Crystal, Space group, Functional, Formation energy [eV per atom]
ZnInGaTe4, No. 82, PET-OMAD-S (machine-learned potential), -0.33